compound; symmetry; case; theory; remark; result
CuC₂NH₂Br; -; Te at the Br position (TeBr) in a sheet, 25% Te-doped; MGGAC; doubtful; net spin moment of the cell 1 μB
In₅AlN₆; P3m1; neutral In vacancy defect (VIn) (site 4 of 5), 36-atom host supercell; LDA; -; "net spin moment of the cell 3 μB; largest spin moment on one atom 0.817 μB"
monoclinic InTaO₄; -; Zn at the In position (ZnIn), site fraction 1/4; PBEsol+U; -; "net spin moment of the cell 0.998 μB; largest spin moment on one atom 0.088 μB"
In₅As₄Sb; Cm; neutral In vacancy defect (VIn) (next to 4 As), 30-atom host supercell; GGA-PBEsol; doubtful; "net spin moment of the cell 0.185 μB; largest spin moment on one atom 0.024 μB"
NaFeSe2O8; C2/m; Cl substituting for O (site 3 of 3), 1 in 24; LDA+U; -; "net spin moment of the cell 14 μB; largest spin moment on one atom 4.078 μB"
InGa₅AlAs₇; R3m; neutral As vacancy defect (VAs) (site 4 of 7), 42-atom host supercell; GGA-PBEsol; doubtful; "net spin moment of the cell 0.088 μB; largest spin moment on one atom 0.010 μB"
Ruddlesden-Popper Ba2SnO4; I4/mmm; Mo substituting for Sn, 1 in 5; TASK; -; "net spin moment of the cell 2 μB; largest spin moment on one atom 1.734 μB"
Pb₂FeTaO₆; Amm2; neutral Pb vacancy defect (VPb), 30-atom host supercell; vdW-DF; not the ground state; "net spin moment of the cell 12.97 μB; largest spin moment on one atom 3.865 μB"
Rb₆HgS₄; P6₃mc; Al at the Hg position (AlHg), site fraction 1/4; vdW-DF-C09; doubtful: the moment doesn't fit the electron count, so bands are partly filled on this k-mesh; "net spin moment of the cell 0.556 μB; largest spin moment on one atom 0.072 μB"
AlN; F-43m; Co substituting for Al, 3.7% Co; GGA-PBEsol; -; "net spin moment of the cell 4 μB; largest spin moment on one atom 2.616 μB"
Bi₂Ge₃O₉; P6₃/m; Sr at the Bi position (SrBi), site fraction 1/4; GGA-PBEsol; -; "net spin moment of the cell 0.993 μB; largest spin moment on one atom 0.153 μB"
LuVO₄; C2/c; Ru at the Lu position (Ru_Lu), site fraction 1/4; r²SCAN; -; "net spin moment of the cell 1 μB; largest spin moment on one atom 0.686 μB"
ScIn₃Al₄N₈; P3m1; Cd at the Al position (CdAl) (site 2 of 4), 8.33% Cd-doped; PBEsol+SOC; doubtful; "net spin moment of the cell 0.365 μB; largest spin moment on one atom 0.051 μB; largest orbital moment on one atom, in size 0.001 μB"
LaAuBi; P6₃/mmc; neutral Au vacancy defect (VAu), 36-atom host supercell; vdW-DF2; doubtful; "net spin moment of the cell 0.325 μB; largest spin moment on one atom 0.025 μB"
YI₃; -; Hf at the Y position (HfY) in a sheet, site fraction 1/8; GGA-PBEsol; -; "net spin moment of the cell 1 μB; largest spin moment on one atom 0.492 μB"
RbAsO2; Pbcm; neutral Rb vacancy, 32-atom cell; GGA-PBEsol; -; "net spin moment of the cell 1 μB; largest spin moment on one atom 0.124 μB"